Calculated properties

ordered GaSe0.5S0.5, 2D slab
functional: PBE
formation energy: -0.62 eV/atom

cubic SrZn2 intermetallic (space group #227)
functional: PBEsol
formation energy: -0.15 eV/atom

trigonal cesium platinum carbide (Cs2PtC2) (space group #164)
functional: MS2
formation energy: -0.01 eV/atom

tetragonal PbGa intermetallic (space group #119)
functional: LDA
remark: doubtful: it includes the strain energy of another functional's geometry
formation energy: 0.21 eV/atom

wurtzite indium(III) arsenide
functional: r2SCAN+rVV10
formation energy: -0.35 eV/atom
experiment: InAs (F-43m): formation enthalpy = -58.6 kJ/mol (298 K)

monoclinic thallium manganese vanadium oxide (TlMn3VO6) (space group #8)
functional: PBE+U
formation energy: -1.86 eV/atom

cubic potassium copper bismuth iodide (K2CuBiI6) (space group #225)
functional: revPBE
remark: doubtful: it includes the strain energy of another functional's geometry
formation energy: -0.86 eV/atom

tetragonal magnesium aluminum tantalum oxide (Mg2AlTaO6) (space group #123)
functional: LDA
formation energy: -2.83 eV/atom

cubic FeSi (iron monosilicide) (space group #225)
functional: revPBE
remark: not the ground state; doubtful: it includes the strain energy of another functional's geometry
formation energy: 0.28 eV/atom
experiment: FeSi (P213): formation enthalpy = -76.9 kJ/mol (298 K)

hexagonal tungsten hafnium sulfide (W3HfS8) (space group #187)
functional: PET-OMat-S (machine-learned potential)
remark: doubtful: it includes the strain energy of another functional's geometry
formation energy: -0.88 eV/atom

trigonal ordered Ge0.625Sn0.375 (space group #156)
functional: RPBE
remark: doubtful: it includes the strain energy of another functional's geometry
formation energy: 0.05 eV/atom

rhombohedral lithium bismuth niobium sulfide (Li2BiNbS6) (space group #146)
functional: LDA
remark: doubtful: it includes the strain energy of another functional's geometry
formation energy: -0.70 eV/atom

LuFe2Al10 (space group Cmcm)
functional: PBE
formation energy: -0.34 eV/atom

orthorhombic Li2BiSbO4 (space group #51)
functional: PBE
formation energy: -1.45 eV/atom

orthorhombic ordered PtGe0.5Si0.5 (space group #26)
functional: PBE
remark: doubtful: it includes the strain energy of another functional's geometry
formation energy: -0.53 eV/atom

Mg3ZnO4 (space group Cmmm)
functional: PBE+D3
formation energy: -2.46 eV/atom

tetragonal thallium potassium lead iodide (TlKPb2I6) (space group #123)
functional: PBE
remark: doubtful: it includes the strain energy of another functional's geometry
formation energy: -0.83 eV/atom

SiTa (space group I-4m2)
functional: PET-OMat-S (machine-learned potential)
formation energy: 0.14 eV/atom

monoclinic calcium iron oxide (CaFe4O7) (space group #15)
functional: PBE+U
formation energy: -1.97 eV/atom

cubic cesium tantalum bismuth sulfide (Cs2TaBiS6) (space group #225)
functional: LDA
remark: doubtful: it includes the strain energy of another functional's geometry
formation energy: -0.86 eV/atom

rhombohedral ordered InSe0.5S0.5 (space group #160)
functional: SevenNet-l3i5+D3(BJ) (machine-learned potential)
formation energy: -0.54 eV/atom

trigonal copper indium scandium oxide (Cu2InScO4) (space group #164)
functional: PBEsol
formation energy: -1.80 eV/atom

orthorhombic PtAgCuNi intermetallic (space group #47)
functional: r²SCAN
remark: doubtful: it includes the strain energy of another functional's geometry
formation energy: 0.02 eV/atom

CdAl (space group R-3m)
functional: PBE
remark: doubtful: it includes the strain energy of another functional's geometry
formation energy: 0.14 eV/atom

trigonal ordered Cd0.5Mg0.5S0.5Se0.5 (space group #156)
functional: PBE
formation energy: -0.98 eV/atom

monoclinic B4N3P (space group #8)
functional: optB88-vdW
remark: doubtful: it includes the strain energy of another functional's geometry
formation energy: -0.66 eV/atom

orthorhombic MnRu3 intermetallic (space group #47)
functional: rSCAN
remark: doubtful
formation energy: 0.07 eV/atom

monoclinic aluminum zirconium oxide (Al2Zr2O7) (space group #12)
functional: LDA
remark: doubtful: it includes the strain energy of another functional's geometry
formation energy: -3.36 eV/atom

monoclinic lanthanum yttrium lutetium oxide (La2YLuO6) (space group #14)
functional: PBE
formation energy: -3.54 eV/atom

Ru3Co4Ni (space group Amm2)
functional: PBEsol
formation energy: 0.11 eV/atom

trigonal titanium tantalum niobium carbide (TiTaNbC3) (space group #164), P-3m1 configuration, 33% heteroatomic pairs
functional: PBE
formation energy: -0.75 eV/atom

KBaTi2O6 (space group P4/mmm)
functional: WC
remark: doubtful: it includes the strain energy of another functional's geometry
formation energy: -2.89 eV/atom